At the vdW-DF-C09 level, cubic antiperovskite OSiSr3 in #221 (remark: without LO-TO splitting) shows a highest zone-center phonon of 307 cm-1.

At the r2SCAN meta-GGA level, SrNiH6 in R-3m shows a computed band gap of 2.4 eV.

At the r2SCAN meta-GGA level, trigonal manganese monoselenide (MnSe) in #164 (biaxially strained by -2% in the (0001) plane) shows a largest spin moment on one atom of 4.139 μB.

At the PET-OMAD-S (machine-learned potential) level, hexagonal C2NbTa in #187 (pressurized to 10 GPa) shows a volume of 11 Å³/atom.